Simulation summary

- Rb₂HOBr in P2₁/m, (100)-oriented surface, 13.1 Å thick: HSE06 hybrid DFT EA 0.80 eV
- CrPO₅ in P4/n, atomically thin sheet, 1L nanosheet: DFT-LDA EA 5.93 eV
- Mg2TaN3 in C2/c, (110) surface, 9.9 Å film: HSE06 hybrid DFT EA 1.95 eV
- Al₂BAs₃ in Imm2, (010)-oriented surface, 11.4 Å thick: HISS+SOC EA 3.76 eV
- TiZrMgO₅ in C2/m, (001)-oriented surface, 10.2 Å thick: LAK EA 3.63 eV
- ZnBa₂NAs in P2₁/m, (010)-oriented surface, 8.3 Å thick: HISS EA 1.80 eV
- platinum diselenide in R3̄m, atomically thin sheet, 1L nanosheet: vdW-DF EA 4.47 eV
- Hf₃S₃Se₂Te in Cm, atomically thin sheet, 1L nanosheet: HSE06+D3 EA 4.76 eV
- dittmarite-type KH₂MnPO₅, (100)-oriented surface, 11.3 Å thick: LDA+U (remark: not the ground state) EA 2.11 eV
- HfZrSnS6, sheet: r2SCAN meta-GGA EA 5.87 eV
- barium orthogermanate in I4/mmm, (001)-oriented surface, 12.9 Å thick: DFT-LDA EA 1.16 eV
- BeK₄P₂ in R3̄m, (112̄0)-oriented surface, 5.5 Å thick: HSEsol EA 1.07 eV
- InGaPSb in Pmm2, (100) surface, 6.3 Å film: sX-LDA EA 4.76 eV
- chalcopyrite CuBSe₂ in I4̄2d, (110)-oriented surface, 7.4 Å thick: WC EA 3.82 eV
- Al₄NP₃ in R3m, (112̄0)-oriented surface, 7.4 Å thick: r2SCAN meta-GGA EA 3.90 eV
- PtSn₂S₆ in R3̄, atomically thin sheet, number of layers: 2: rev-vdW-DF2 EA 4.97 eV
- PtSSe, atomically thin sheet: r2SCAN meta-GGA (remark: doubtful) EA 4.35 eV
- AlYN₂ in Pna2₁, (010)-oriented surface, 3.5 Å thick: optB88-vdW EA 2.23 eV
- In4GaP2As3 in C2, (100) surface, 14.0 Å film: HISS EA 3.38 eV
- InCdAgSe₃ in Cm, (010)-oriented surface, 6.4 Å thick: HSE06 hybrid DFT EA 4.05 eV
- SrBe2P2 in I4/mmm, (101) surface, 10.5 Å film: mTASK EA 2.98 eV
- NaRb₂P in P6₃/mmc, (101̄0)-oriented surface, 9.1 Å thick: sX-LDA EA 2.31 eV
- RhSbSe₄ in C2/m, atomically thin sheet, 1L nanosheet: DFT-LDA EA 4.97 eV
- AgYS₂ in P4̄2₁m, (001)-oriented surface, 8.2 Å thick: r2SCAN meta-GGA EA 3.28 eV